Computed values

Crystal  Space group  Theory  Remark  Energy relative to the composition-weighted average of Al2SiO5 and Al2ZrO5 in their Cmcm forms [meV atom⁻¹]
orthorhombic Al4O10SiZr  Amm2  MACE-MPA-0 (machine-learned potential)  doubtful: the cell and its end members may not have kept one structure  20.84